Within r2SCAN, the point defect Si_Ga (site 1 of 2) in Ga3AgSr2 in Fmmm (1 in 18) is found to have a DOS within ~0.4 eV of EF of 0.521 states/eV per atom.